DFT results

Calculations on InGaZnO4 (R3m) with Pb on 25% of the Ga sites (3.1×10²¹ cm⁻³) (crystal with Ga and Zn in separate layers, periodic array of neutral dopants, at the undoped r2SCAN lattice, site symmetry 3m) with r2SCAN (remark: not checked against measurements) yield an average bond length around Pb of 2.140 Å, a minimum nearest-neighbour distance of Pb of 2.111 Å, a length of the longest bond between lead and its nearest neighbours of 2.203 Å, a Pb off-centering distance of 0.10 Å and an average bond length of the replaced host atom before doping of 1.932 Å.